r2SCAN+U gives Co2 F2 Mg1 O8 P2 (P-1) a formation enthalpy of -2.26 eV atom⁻¹.

r²SCAN gives Na2 O8 P1 Tm1 W1 (Ibca) a principal EFG component V<sub>zz</sub> at the Na site of -1.63 ×10²¹ V/m², an EFG asymmetry (Na) of 0.44, an absolute value of the nuclear quadrupole coupling constant of sodium of 4.09 MHz, a highest zero-field quadrupole resonance frequency of the Na nuclei of 2.11 MHz, a principal EFG component V<sub>zz</sub> at the W site of -10.1 ×10²¹ V/m² and an EFG asymmetry (W) of 0.97.

r²SCAN predicts that Ca4 Ir8 P7 (P2<sub>1</sub>/m) has an imaginary part of the dielectric constant due to interband transitions at 0.5 eV of 52, an imaginary part of the dielectric constant due to interband transitions at 0.75 eV of 28, an imaginary part of the dielectric constant due to interband transitions at 1 eV of 23, an imaginary part of the dielectric constant due to interband transitions at 1.25 eV of 18, an imaginary part of the dielectric constant due to interband transitions at 1.5 eV of 16 and an imaginary part of the dielectric constant due to interband transitions at 2 eV of 15.

r²SCAN gives Sc5HfIr6 (Immm) an imaginary part of the dielectric constant due to interband transitions at 0.5 eV of 64, an imaginary part of the dielectric constant due to interband transitions at 0.75 eV of 33, an imaginary part of the dielectric constant due to interband transitions at 1 eV of 30, an imaginary part of the dielectric constant due to interband transitions at 1.25 eV of 30, an imaginary part of the dielectric constant due to interband transitions at 1.5 eV of 24 and an imaginary part of the dielectric constant due to interband transitions at 2 eV of 12.

r²SCAN gives Ru1 Ta11 (Immm) a bulk modulus B of 213 GPa.

r²SCAN gives Cr1 P1 (P-6m2) a bulk modulus B of 210 GPa.

r2SCAN + spin-orbit coupling gives C16H11NOS (Cc) a r2SCAN-calculated gap including spin-orbit effects of 2.43 eV.

r²SCAN gives Cr3 V4 (Cm) an ω<sub>p</sub> of 4.84 eV, a v<sub>F</sub>,rms of 3.27 ×10⁵ m/s, an electrical resistivity times electron MFP of 7.57 ×10⁻¹⁶ Ω m², a smallest intraband plasma frequency of 3.73 eV, a Drude plasma energy (maximum over directions) of 5.92 eV and a ρ<sub>0λ</sub> along the best axis of 4.87 ×10⁻¹⁶ Ω m².

r2SCAN+rVV10 shifted to the HSE06 gap gives Bi3 Rb3 S8 U1 (R-3m) a calculated optical absorption onset relative to E<sub>g</sub> of 0.77 eV, an energy at which direct absorption first reaches 10 per micrometre of 4.18 eV, a coefficient of direct absorption for 589 nm light of 0.00 per μm and an ideal solar cell efficiency for a 0.5 μm thick absorber with direct absorption only of 4.2 %.

r2SCAN+rVV10 gives Ca1 La2 Mg1 O1 (P4/mmm) a La 5d PDOS per atom integrated over occupied states of 2.5, an occupied La 5d band center relative to the Fermi level of -1.21 eV, a La 4f PDOS per atom integrated over occupied states of 0.1, an occupied La 4f band center relative to the Fermi level of -2.12 eV, an O 2p PDOS per atom integrated over occupied states of 4.9 and an occupied O 2p band center relative to the Fermi level of -5.13 eV.

r²SCAN gives Au2 In2 Sr1 (P4/nmm) an optical dielectric constant (real part, 633 nm) of -16 and an ε<sub>2</sub> at 633 nm of 17.

r²SCAN predicts that Au1 Cu1 Ga2 Se4 (I-4) has a CBM effective mass of 0.05 m0.